{"compound": "cubic aluminum monophosphide", "method": "optB88-vdW", "elastic constant C33 [GPa]": 127, "elastic constant C44 [GPa]": 62.8, "elastic constant C66 [GPa]": 62.8}
{"compound": "bixbyite diindium trioxide", "space_group": "Ia-3", "method": "optB86b-vdW", "elastic constant C33 [GPa]": 230, "elastic constant C44 [GPa]": 58.1, "elastic constant C66 [GPa]": 58.1}
{"compound": "rock-salt LaTe", "space_group": "Fm-3m", "method": "r2SCAN+D3", "elastic constant C33 [GPa]": 155, "elastic constant C44 [GPa]": 9.3, "elastic constant C66 [GPa]": 9.3}
{"compound": "antifluorite diberyllium carbide", "method": "PBE+D3", "elastic constant C33 [GPa]": 603, "elastic constant C44 [GPa]": 228, "elastic constant C66 [GPa]": 228}